According to r²SCAN+rVV10, r-TiO₂ (rutile phase) ((100) film strained 25% of the way to the lattice of SnO2, space group Pnn2) (remark: not checked against measurements) has an average bond length at the Ti sites of 1.961 Å, a minimum bond length around Ti of 1.913 Å, a Ti-site ECoN of 5.9, a maximum deviation of titanium from its ideal crystallographic position of 0.07 Å and a maximum deviation of oxygen from its ideal crystallographic position of 0.03 Å.

According to B2GP-PLYP-D3(BJ)//ωB97X-D3(BJ), the gas-phase dissociative electron attachment e⁻ + ZnEt(vinyl) → ZnEt + C2H3⁻ (remark: not checked against measurements) has an Eth (thermochemical, 0 K) of 2.77 eV.